| compound | space group | observed | functional | remark | result |
|---|---|---|---|---|---|
| WO2Cl2 | Fmm2 | WO2Cl2 (phase not stated): density 4.67 g/cm³ | r2SCAN+rVV10 | - | theoretical density 4.62 g/cm3; energy relative to the most stable decomposition products -17 meV/atom; cohesive energy 5.16 eV/atom |
| In3SnPS3 | P3m1 | - | an independent-particle absorption spectrum (r2SCAN, shifted to HSE06's gap) | by direct transitions alone, 0.07 eV above the indirect gap | photon energy at α = 1 × 10⁴ cm⁻¹ 1.16 eV |
| GaB2F7 | P1 | - | r2SCAN+D4 | - | theoretical density 2.76 g/cm3 |
| K3Ti2O4F3 | Fmm2 | - | r2SCAN+rVV10 | - | theoretical density 3.43 g/cm3; energy relative to the most stable decomposition products 51 meV/atom; cohesive energy 5.36 eV/atom |